Computed values

The (010) surface of Ti5CrN6 (space group C2/m) (13.3 Å film) was studied in GGA-PBEsol (remark: not the ground state), where its E_vac − EF equals 3.38 eV.